Q: What does HSE06 on r2SCAN geometries give for Si3Ge (P-4m2) containing 1.5×10²¹ cm⁻³ of substitutional P_Ge (12.5% of the Ge sublattice) (ordered alloy, periodic array of neutral dopants, at the undoped r2SCAN lattice, no spin-orbit coupling) (remark: not checked against measurements)?
A: The dopant scattering strength for electrons 0.20 eV from the band edge at scattering vector 1.14 Å⁻¹, as rms matrix element times cell volume is 27 eV Å³.

Q: What does r²SCAN give for P-substituted 3C-SiC (F-43m, 0.926% of the C sublattice, dopant concentration 4.5×10²⁰ cm⁻³) (periodic array of neutral dopants, at the undoped r2SCAN lattice, no spin-orbit coupling) (remark: not checked against measurements)?
A: The dopant scattering strength for electrons 0.00 eV from the band edge at scattering vector 1.44 Å⁻¹, as rms matrix element times cell volume is 69 eV Å³.

Q: What does LAK on r2SCAN geometries give for P-doped 3C-SiC (F-43m) with 3.12% of the C sites substituted (1.5×10²¹ cm⁻³) (periodic array of neutral dopants, at the undoped r2SCAN lattice, no spin-orbit coupling) (remark: not checked against measurements)?
A: The dopant scattering strength for electrons 0.00 eV from the band edge at scattering vector 1.44 Å⁻¹, as rms matrix element times cell volume is 76 eV Å³.

Q: What does HSE06 on r2SCAN geometries give for SiGe (space group F-43m) doped with 3.7×10²⁰ cm⁻³ P occupying 1.56% of the Si sublattice (ordered alloy, periodic array of neutral dopants, at the undoped r2SCAN lattice, no spin-orbit coupling) (remark: not checked against measurements)?
A: The dopant scattering strength for electrons 0.04 eV from the band edge at scattering vector 0.57 Å⁻¹, as rms matrix element times cell volume is 4 eV Å³.

Task: estimate the r²SCAN result for diamond-structure Ge (Fd-3m) in which Sb replaces 0.463% of the atoms (N_Sb = 2.0×10²⁰ cm⁻³) (periodic array of neutral dopants, at the undoped r2SCAN lattice, no spin-orbit coupling, conduction band edge taken at L) (remark: not checked against measurements).
Answer: dopant scattering strength for electrons 0.03 eV from the band edge at scattering vector 1.11 Å⁻¹, as rms matrix element times cell volume 16 eV Å³

Q: What does TASK on r2SCAN geometries give for hexagonal SiC (4H, P6₃mc) containing 7.6×10²⁰ As atoms/cm³ in place of 1.56% of the C atoms (periodic array of neutral dopants, site beside 4 Si (hexagonal), at the undoped r2SCAN lattice, site symmetry 3m, no spin-orbit coupling) (remark: not checked against measurements; another form is close in energy, and other methods may prefer it)?
A: The dopant scattering strength for electrons 0.00 eV from the band edge at scattering vector 1.18 Å⁻¹, as rms matrix element times cell volume is 130 eV Å³.

Q: What does LAK on r2SCAN geometries give for 4H-SiC (space group P6₃mc) in which Sn replaces 2.08% of the C atoms (1.0×10²¹ cm⁻³) (periodic array of neutral dopants, site beside 4 Si (hexagonal), at the undoped r2SCAN lattice, site symmetry 3m, no spin-orbit coupling) (remark: not checked against measurements; another form is close in energy, and other methods may prefer it)?
A: The dopant scattering strength for electrons 0.00 eV from the band edge at scattering vector 1.18 Å⁻¹, as rms matrix element times cell volume is 70 eV Å³.

Q: What does TASK on r2SCAN geometries give for InGaZnO4 (R3m) doped with aluminum to 4.9×10²⁰ atoms/cm³ (4% of the indium sites) (crystal with Ga and Zn in separate layers, periodic array of neutral dopants, at the undoped r2SCAN lattice, no spin-orbit coupling) (remark: not checked against measurements)?
A: The dopant scattering strength for electrons 0.80 eV from the band edge at scattering vector 0.50 Å⁻¹, as rms matrix element times cell volume is 38 eV Å³.

Q: What does r²SCAN give for heavily silicon-doped InP (F-43m, 1.2×10²¹ dopant atoms/cm³ on 6.25% of the indium sites) (periodic array of neutral dopants, at the undoped r2SCAN+rVV10 lattice, no spin-orbit coupling) (remark: not checked against measurements)?
A: The dopant scattering strength for electrons 0.81 eV from the band edge at scattering vector 1.07 Å⁻¹, as rms matrix element times cell volume is 48 eV Å³.

Q: What does HSE06 on r2SCAN geometries give for rhombohedral InGaZnO4 (R3m) with Mg substituting for 25% of the Zn (3.1×10²¹ dopants per cm³) (crystal with Ga and Zn in separate layers, periodic array of neutral dopants, at the undoped r2SCAN lattice, no spin-orbit coupling) (remark: not checked against measurements)?
A: The dopant scattering strength for electrons 2.69 eV from the band edge at scattering vector 1.12 Å⁻¹, as rms matrix element times cell volume is 8 eV Å³.

Q: What does LAK on r2SCAN geometries give for InGaZnO4 (R3m) with Sc on 25% of the In sites (3.1×10²¹ cm⁻³) (crystal with Ga and Zn in separate layers, periodic array of neutral dopants, at the undoped r2SCAN lattice, no spin-orbit coupling) (remark: not checked against measurements)?
A: The dopant scattering strength for electrons 2.69 eV from the band edge at scattering vector 1.12 Å⁻¹, as rms matrix element times cell volume is 9 eV Å³.

Q: What does LAK on r2SCAN geometries give for SiGe (F-43m) with Sn on 3.7% of the Si sites (8.7×10²⁰ cm⁻³) (ordered alloy, periodic array of neutral dopants, at the undoped r2SCAN lattice, no spin-orbit coupling) (remark: not checked against measurements)?
A: The dopant scattering strength for electrons 0.12 eV from the band edge at scattering vector 1.07 Å⁻¹, as rms matrix element times cell volume is 10 eV Å³.

Task: estimate the HSE06 on r2SCAN geometries result for ZnO (P63mc) with Ca on 2.78% of the Zn sites (1.2×10²¹ cm⁻³) (periodic array of neutral dopants, at the undoped r2SCAN lattice, no spin-orbit coupling) (remark: not checked against measurements).
Answer: dopant scattering strength for electrons 1.05 eV from the band edge at scattering vector 0.60 Å⁻¹, as rms matrix element times cell volume 46 eV Å³

Q: What does LAK on r2SCAN geometries give for Si3Ge:Sn (P-4m2, [Sn] = 7.5×10²⁰ cm⁻³, 2.08% of Si sites) (ordered alloy, periodic array of neutral dopants, site beside 2 Si and 2 Ge, at the undoped r2SCAN lattice, site symmetry mm2, no spin-orbit coupling) (remark: not checked against measurements; another form is close in energy, and other methods may prefer it)?
A: The dopant scattering strength for electrons 0.21 eV from the band edge at scattering vector 0.57 Å⁻¹, as rms matrix element times cell volume is 20 eV Å³.

Task: estimate the LAK on r2SCAN geometries result for ZnO (P63mc) with La on 2.78% of the Zn sites (1.2×10²¹ cm⁻³) (periodic array of neutral dopants, at the undoped r2SCAN lattice, no spin-orbit coupling) (remark: not checked against measurements).
Answer: dopant scattering strength for electrons 1.05 eV from the band edge at scattering vector 0.60 Å⁻¹, as rms matrix element times cell volume 49 eV Å³

Q: What does HSE06 on r2SCAN geometries give for SnO2 (tetragonal, P42/mnm) with 4.17% P occupancy of the Sn site (1.1×10²¹ cm⁻³) (periodic array of neutral dopants, at the undoped r2SCAN lattice, no spin-orbit coupling) (remark: not checked against measurements)?
A: The dopant scattering strength for electrons 1.50 eV from the band edge at scattering vector 0.65 Å⁻¹, as rms matrix element times cell volume is 4 eV Å³.

Q: What does r²SCAN give for SnO2 (P42/mnm) with Si on 3.12% of the Sn sites (8.6×10²⁰ cm⁻³) (periodic array of neutral dopants, at the undoped r2SCAN lattice, no spin-orbit coupling) (remark: not checked against measurements)?
A: The dopant scattering strength for electrons 1.28 eV from the band edge at scattering vector 0.66 Å⁻¹, as rms matrix element times cell volume is 23 eV Å³.

Q: What does LAK on r2SCAN geometries give for InGaZnO4 (R3m) with Hf on 11.1% of the Zn sites (1.4×10²¹ cm⁻³) (crystal with Ga and Zn in separate layers, periodic array of neutral dopants, at the undoped r2SCAN lattice, no spin-orbit coupling) (remark: not checked against measurements)?
A: The dopant scattering strength for electrons 1.51 eV from the band edge at scattering vector 0.73 Å⁻¹, as rms matrix element times cell volume is 10 eV Å³.

Task: estimate the r²SCAN result for germanium-doped In2O3 (Ia-3) containing 9.5×10²⁰ cm⁻³ of substitutional Ge_In (3.12% of that sublattice) (periodic array of neutral dopants, site beside 6 O, at the undoped r2SCAN lattice, site symmetry -3, no spin-orbit coupling) (remark: not checked against measurements; another form is close in energy, and other methods may prefer it).
Answer: dopant scattering strength for electrons 1.21 eV from the band edge at scattering vector 0.62 Å⁻¹, as rms matrix element times cell volume 49 eV Å³

Q: What does LAK on r2SCAN geometries give for β-Ga2O3 (C2/m) with Mo on 1.67% of the Ga sites (6.3×10²⁰ cm⁻³) (periodic array of neutral dopants, site beside 6 O, at the undoped r2SCAN lattice, no spin-orbit coupling) (remark: not checked against measurements)?
A: The dopant scattering strength for electrons 0.92 eV from the band edge at scattering vector 0.56 Å⁻¹, as rms matrix element times cell volume is 31 eV Å³.

Q: What does r²SCAN give for heavily bismuth-doped SiGe (F-43m, 1.5×10²¹ dopant atoms/cm³ on 6.25% of the germanium sites) (ordered alloy, periodic array of neutral dopants, at the undoped r2SCAN lattice, no spin-orbit coupling) (remark: not checked against measurements)?
A: The dopant scattering strength for electrons 0.07 eV from the band edge at scattering vector 1.13 Å⁻¹, as rms matrix element times cell volume is 110 eV Å³.

Task: estimate the r²SCAN result for InP (space group F-43m) doped with 3.1×10²⁰ cm⁻³ Bi occupying 1.56% of the P sublattice (periodic array of neutral dopants, at the undoped r2SCAN+rVV10 lattice, no spin-orbit coupling) (remark: not checked against measurements).
Answer: dopant scattering strength for electrons 0.88 eV from the band edge at scattering vector 0.93 Å⁻¹, as rms matrix element times cell volume 44 eV Å³

Task: estimate the LAK on r2SCAN geometries result for hexagonal ZnO (P63mc) with In substituting for 2.78% of the Zn atoms (1.2×10²¹ cm⁻³) (periodic array of neutral dopants, at the undoped r2SCAN lattice, no spin-orbit coupling) (remark: not checked against measurements).
Answer: dopant scattering strength for electrons 1.05 eV from the band edge at scattering vector 0.60 Å⁻¹, as rms matrix element times cell volume 100 eV Å³

Q: What does LAK on r2SCAN geometries give for InGaZnO4 (R3m) doped with silicon to 7.7×10²⁰ atoms/cm³ (6.25% of the indium sites) (crystal with Ga and Zn in separate layers, periodic array of neutral dopants, at the undoped r2SCAN lattice, no spin-orbit coupling) (remark: not checked against measurements)?
A: The dopant scattering strength for electrons 1.09 eV from the band edge at scattering vector 0.60 Å⁻¹, as rms matrix element times cell volume is 21 eV Å³.